DFT results

Within r2SCAN+rVV10 with HSE06 band edges, P-421m AgYTe2(100) on P-4m2 HgCdTe2(001) [zincblende (100)] is found to have a valence offset (film less substrate) of -0.364 eV and a conduction offset (film less substrate) of 0.641 eV.

the junction between In₀.₂₅Al₀.₁₈₇₅Ga₀.₅₆₂₅As and In₀.₁₈₇₅Al₀.₃₁₂₅Ga₀.₅As₀.₇₅Sb₀.₂₅, pseudomorphic on GaAs(001) was studied in HSE06 + SOC, where its electron barrier from the first layer into the second equals 0.226 eV, its hole barrier from the first layer into the second equals -0.367 eV, its calculated first layer's gap equals 1.26 eV and its calculated second layer's gap equals 1.12 eV.

CsH(100) grown on K₂S₃(110) was studied in r2SCAN+rVV10 with HSE06 band edges, where its valence offset (film less substrate) equals 0.688 eV and its conduction offset (film less substrate) equals 1.54 eV.

I-42d SiO2(001) on Fm-3m Tl2PtCl6(100) was studied in r2SCAN+rVV10, where its work of separation equals 0.935 J/m², its shortest distance across equals 2.14 Å and its interface dipole equals 2.31 eV.

Fm-3m MgO(100) on F-43m LiAlGe(100) was studied in r2SCAN+rVV10, where its work of separation equals 0.882 J/m², its shortest distance across equals 1.88 Å and its interface dipole equals -2.15 eV.

PbSe(110) grown on trigonal SiO₂(011̄1) was studied in r2SCAN+rVV10 with HSE06 band edges, where its valence offset (film less substrate) equals 3.65 eV and its conduction offset (film less substrate) equals -3.90 eV.

Within r2SCAN+rVV10, P63/mmc Zr3Al3C5(0001) on C2/m Zn2V2O7(110) (remark: this method failed a lab check: work of separation) is found to have a work of separation of 2.67 J/m².

Within r2SCAN+rVV10 with HSE06 band edges, MgF₂(110) grown on BaMg₂P₂(0001) is found to have a valence offset (film less substrate) of -6.50 eV and a conduction offset (film less substrate) of 1.38 eV.

Within r2SCAN+rVV10, Ta(100)/AgScO₂(011̄2) (remark: this method failed a lab check: work of separation) is found to have a work of separation of 2.89 J/m².

Within r2SCAN+rVV10 with HSE06 band edges, the Cu(100)/HfO₂(010) [Pbca] contact (remark: this method failed a lab check: a barrier's change between two metals on one substrate) is found to have an electron barrier of 1.81 eV and a hole barrier of 4.20 eV.

Within r2SCAN+rVV10, a bilayer with ZrSeS on top of GaSe is found to have a binding energy of 12.9 meV/Å², a spacing of 3.43 Å and an interface dipole of 0.102 eV.

Within r2SCAN+rVV10 with HSE06 band edges, Bi₂OS₂(001) grown on Sr₂TiO₄(001), coincidence cell 2 is found to have a valence offset (film less substrate) of 1.17 eV and a conduction offset (film less substrate) of -1.43 eV.

Within r2SCAN+rVV10, KCuO₂(010)/rhombohedral MoS₂(0001), coincidence cell 2 is found to have a work of separation of 0.216 J/m², a shortest distance across of 3.34 Å and an interface dipole of -1.59 eV.

Within r2SCAN+rVV10 with HSE06 band edges, WSe₂(0001) grown on MgAl₂C₂(0001), coincidence cell 2 is found to have a valence offset (film less substrate) of -0.744 eV and a conduction offset (film less substrate) of -1.85 eV.

Within r2SCAN+rVV10 with HSE06 band edges, Fm-3m ThSe(100) on I-42d AgInSe2(101) (remark: this method failed a lab check: a barrier's change between two metals on one substrate) is found to have an electron barrier of -0.302 eV and a hole barrier of 1.18 eV.

HoMg(110)/AlSb(110) was studied in r2SCAN+rVV10 (remark: this method failed a lab check: work of separation), where its work of separation equals 1.72 J/m².